| Formula | Symmetry | System | Theory | Remark | Result |
|---|---|---|---|---|---|
| PuOF | P4/nmm | (100) surface, 9.8 Å film | rMS-RPBEl | doubtful: it includes the strain energy of another functional's geometry | surface energy 0.67 J/m2 |
| CdIn4As4Se | R3m | - | PET-OMAD-S (machine-learned potential) | - | volume 28.3 Å³/atom |
| Cu1 Hf2 Zn6(10-10) surface | P-3m1 | 9.2 Å film | HSE12s | doubtful: it includes the strain energy of another functional's geometry | surface energy 1.41 J/m2 |
| M'-YTaO4 | - | Ta-site Sc (Sc_{Ta}), 1 in 4 | vdW-DF | - | net spin moment of the cell 2 μB; largest spin moment on one atom 0.618 μB |
| Ag1 Ba4 Zn3 | Pmm2 | neutral Ba monovacancy (V_{Ba}) (next to 7 Zn), 32-atom cell | DFT (PBEsol) | doubtful: it relaxed to a cell whose proportions differ from the given one's by over 8% | density of states within about 0.4 eV of the Fermi level 0.915 states/eV per atom |
| C1 Sc1 Se1 Y1 | R3m | neutral Sc antisite on the Y site (Sc_{Y}), 64-atom cell, from the pure elements | HSE06 hybrid DFT | doubtful: it includes the strain energy of another functional's geometry | formation energy 0.13 eV |
| C1 Cr1 Hf1 N1 | P3m1 | neutral Hf monovacancy (V_{Hf}) (next to 3 C and 3 N), 48-atom cell | r2SCAN+rVV10 | - | density of states within about 0.4 eV of the Fermi level 0.248 states/eV per atom; spin polarisation near the Fermi level 71.01 %; net spin moment of the cell 29.72 μB; largest spin moment on one atom 2.495 μB |
| YNiAl3 | Pnma | (001) surface, 15.8 Å film | r2SCAN meta-GGA | - | work function 2.93 eV |
| O4 Ta1 Ti1 | P21/c | - | DFT (PBEsol) | - | bulk modulus 223 GPa |
| Li6Ac2As3P | Cm | - | r2SCAN meta-GGA | - | bulk modulus 52 GPa |
| 4H-SiC | P63mc | C-site B (B_{C}) (site 2 of 2), 1 in 16 | r2SCAN meta-GGA | doubtful | substitution energy 2.39 eV |
| Ba1 P2 S8 Ti1 | P-3 | neutral interstitial Cu atom (Cu_{i}), 36-atom cell | r2SCAN meta-GGA | - | net spin moment of the cell 1 μB; largest spin moment on one atom 0.291 μB |